Compound, Symmetry, Functional, Volume [Å³/atom]
orthorhombic Mn2SiB2, Cmmm, DFT-r2SCAN, 9.1